Simulation summary

Q: What does r2SCAN+rVV10 give for rhombohedral ZnSb2Te4 (#166)?
A: The calculated monolayer Eg,dir − Eg is 0.33 eV, the depth of the highest occupied state below the vacuum level in an isolated layer is 4.735 eV, the vacuum-level shift from one side of a freestanding layer to the other is 0.00 eV, the calculated band gap increase from bulk to freestanding monolayer is 0.42 eV and the 2D magnetization M2D of a freestanding layer is 0 μB per nm².

Task: estimate the r2SCAN+D3 result for BiSe2 (C2/m) (orbitals: Bi Se).
Answer: calculated monolayer Eg,dir − Eg 0.18 eV, depth of the highest occupied state below the vacuum level in an isolated layer 5.61 eV, vacuum-level shift from one side of a freestanding layer to the other 0.00 eV, calculated band gap increase from bulk to freestanding monolayer 0.51 eV and 2D magnetization M2D of a freestanding layer 0 μB per nm²

Task: estimate the r2SCAN+D3 result for As2Te3 (P21/m).
Answer: calculated monolayer Eg,dir − Eg 0.02 eV, depth of the highest occupied state below the vacuum level in an isolated layer 5.05 eV, vacuum-level shift from one side of a freestanding layer to the other 0.00 eV, calculated band gap increase from bulk to freestanding monolayer 0.48 eV and 2D magnetization M2D of a freestanding layer 0 μB per nm²

Task: estimate the r2SCAN+rVV10 result for monoclinic Ge3As2P (#12).
Answer: calculated monolayer Eg,dir − Eg 0.08 eV, depth of the highest occupied state below the vacuum level in an isolated layer 5.69 eV, vacuum-level shift from one side of a freestanding layer to the other 0.00 eV, calculated band gap increase from bulk to freestanding monolayer 1.24 eV and 2D magnetization M2D of a freestanding layer 0 μB per nm²

Task: estimate the r2SCAN+rVV10 result for monoclinic iron tantalum selenide (FeTaSe3) (#11).
Answer: calculated monolayer Eg,dir − Eg 0.04 eV, depth of the highest occupied state below the vacuum level in an isolated layer 5.36 eV, vacuum-level shift from one side of a freestanding layer to the other 0.00 eV, calculated band gap increase from bulk to freestanding monolayer 0.11 eV and 2D magnetization M2D of a freestanding layer 0 μB per nm²